{"formula": "otherwise H-covered Si(001) with a (2×1) reconstruction", "case": "reaction Cl* + H* → HCl(g) (recombinative desorption; both atoms leave one Si atom) with both atoms from the first of two neighbouring top atoms that aren't dimerised (SiH-Cl and GeH-H), 2.36 nm² cell", "xc": "transition-state theory on ωB97M-V//r2SCAN+rVV10 with a CCSD(T) cluster correction", "remark": "r2SCAN+rVV10 missed its lab check on barriers", "log10(k/s⁻¹) at 400 °C": -7.8, "log10(k/s⁻¹) at 600 °C": -2.8, "log10(k/s⁻¹) at 800 °C": 0.3, "log10(k/s⁻¹) at 1000 °C": 2.5}
{"formula": "α-cristobalite SiO2(101) with a single-silanol density of 4.9 nm⁻²", "case": "band of the torsion of OH bonded to Si (the higher in wavenumber of 2 such; one mode per cell) at the reacting site after the step O-H* + SiPh(OMe)3 → O-SiPh(OMe)2* + MeOH, 1.6 nm² cell", "xc": "PBEsol", "remark": "such values missed their lab check in r2SCAN+rVV10; the product may have lower forms", "harmonic wavenumber [cm^-1]": 897}
{"formula": "isolated system of one neutral selenium atom and one neutral bismuth atom", "case": "lowest electronic state found, the interaction energy over the bare nuclei's repulsion", "xc": "scalar-relativistic r2SCAN", "remark": "not checked against measurements; lacks spin-orbit coupling, which matters here", "interatomic screening function at 1.1 Å separation": 0.00433, "interatomic screening function at 1.2 Å separation": 0.00308, "interatomic screening function at 1.3 Å separation": 0.00220, "interatomic screening function at 1.4 Å separation": 0.00156, "interatomic screening function at 1.5 Å separation": 0.00108, "interatomic screening function at 1.6 Å separation": 0.000721}
{"formula": "bare TiN(100)", "case": "C atom (bonded to O and 2 C) of intact adsorbed hexafluoroacetylacetone (enol), coverage 0.86 per nm²", "xc": "RPBE ΔSCF on r2SCAN+rVV10 geometries", "remark": "not checked against measurements; at best metastable, as a reacted form is lower", "core-level C 1s binding-energy shift (relative to C bonded to O and 2 C in gaseous Hhfac, 1.23, 1.43 and 1.54 Å from its heavy neighbours, after adding the adsorbate-free surface's work function) [eV]": -5.32}
{"formula": "the reaction Al(Me-amd)* → Al* + Me-amd* on Al/Ni-terminated NiAl(110)", "case": "Me-amd: N,N'-dimethylacetamidinate", "xc": "harmonic transition-state theory on rev-vdW-DF2", "remark": "this method missed its lab check on barriers; the saddle has no imaginary mode on a rigid slab; DFT didn't follow the whole path", "log10 of the rate constant of the forward reaction in s⁻¹ at 200 °C": -2.4, "log10 of the rate constant of the forward reaction in s⁻¹ at 300 °C": -0.2, "log10 of the rate constant of the forward reaction in s⁻¹ at 400 °C": 1.4, "log10 of the reverse reaction rate per site in s⁻¹ at unit coverages and 300 °C": 10.5}
{"formula": "Σ97 (5 5 12)[1-10] symmetric tilt grain boundary in bcc Ta", "xc": "PBEsol", "remark": "not checked against measurements; may depend on the cell's size", "work of separation (W_sep) [J/m²]": 5.06}
{"formula": "O_i in a-Ga-Zn-O (Ga:Zn = 1:5)", "case": "at a site where it rests at charge 0 as a peroxide ion, with O bonded to Zn at 1.93 Å, Zn at 1.95 Å, and O bonded to Zn at 1.95 Å, Ga at 1.98 Å", "xc": "HSE06 (relaxed in HSE06)", "remark": "a learned potential made the glass; not checked against measurements, and a related check on crystals missed; one site in one model", "effective electron–electron correlation energy U [eV]": -0.96}
{"formula": "amorphous In-Ga-Zn oxide (In:Ga:Zn = 5:1:6)", "case": "Zn atom (bonded to 4 O at 1.96 to 2.05 Å), defect-free, quenched sample 3", "xc": "LAK on r2SCAN geometries", "remark": "such values missed their lab check; a learned potential made the glass", "C_Q (e²qQ/h) of ⁶⁷Zn [MHz]": 13.2}
{"formula": "SiH2(NEt2)2 adsorbed on fluorinated α-Al2O3(0001), with 15.3 bridging F per nm²", "case": "coverage 0.73 per nm², intact", "xc": "r2SCAN+rVV10", "closest nonbonded contact between adsorbate H and surface Al [angstrom]": 3.08}
{"formula": "free-standing (110) slab of tetragonal (P42/nmc) ZrO2 with 7 cation layers", "case": "indexed on a 3.6 × 3.6 × 5.2 Å cell, bare", "xc": "r2SCAN+rVV10", "remark": "not checked against measurements", "bulk energy of the parent phase with respect to monoclinic P21/c bulk [meV per cation]": 60.9}
{"formula": "Mo adatom on a pseudomorphic monolayer of W on Mo(110)", "xc": "r2SCAN+rVV10", "remark": "not checked against measurements; the added element's arrangement is assumed", "hopping diffusion barrier E_hop along the lowest-barrier direction [eV]": 0.771}
{"formula": "C", "sg": "Fd-3m", "case": "Mn on C's site, charge +1, 2 unpaired electrons", "xc": "PBEsol", "remark": "from a small supercell, whose images affect the defect strongly", "separation between the manganese atom and each of its 4 nearest carbon atoms [angstrom]": 1.76, "radial force constant kr between Mn and each of its 4 nearest C neighbours [eV/Å²]": 26.5}
{"formula": "an O vacancy near the interface of HfO2/SiO2 on Si(110)", "case": "4.8 Å into the amorphous HfO2 from interface 2, the first interface of SiO2 with HfO2, at a site bonded to 3 Hf, Fermi level at the VBM of Si, against O2 molecules", "xc": "HSE06", "remark": "one site in one model; not converged with the cell's size; a lower structure may be missing; not checked against measurements", "ΔEf, charge state +2 [eV]": 4.29}
{"formula": "aqueous-phase Si–Br scission of SiH3-Br by the OH⁻ ion", "case": "3 further explicit waters, etchant at 1 mol/L, direct path with no adduct", "xc": "ωB97M-V/SMD//B3LYP-D4", "remark": "this method missed its lab check; the change with temperature is unreliable; rough, as its top isn't a saddle", "Gibbs free energy barrier at 80 °C (largest rise from the reactants or any preceding minimum) [kJ mol⁻¹]": 37.7, "log10 of the pseudo-first-order Eyring rate constant per bond in s⁻¹ at 80 °C and 1 mol/L etchant": 7.3}
{"formula": "amorphous In-Ga-Zn-O (In:Ga:Zn = 2:1:3)", "case": "O atom (bonded to 1 In, 1 Ga and 2 Zn at 1.84 to 2.19 Å) (the higher in coupling of 2 such), defect-free, quenched sample 2", "xc": "r2SCAN", "remark": "such values missed their lab check; a learned potential made the glass", "¹⁷O C_Q [MHz]": 2.11, "electric field gradient asymmetry parameter": 0.34}
{"formula": "pristine Ru(0001)", "case": "N atom (bonded to H, C and N, and to Ru of the surface) of intact adsorbed benzotriazole, coverage 0.99 per nm²", "xc": "r2SCAN+rVV10", "interatomic distance between bonded N and H atoms [angstrom]": 1.02, "interatomic distance between bonded N and C atoms [angstrom]": 1.42, "N–N bond length [angstrom]": 1.50, "N(adsorbate)-Ru(surface) bond distance [angstrom]": 2.26, "height along the surface normal, measured from the adsorbate-free slab's topmost heavy atom [angstrom]": 2.1}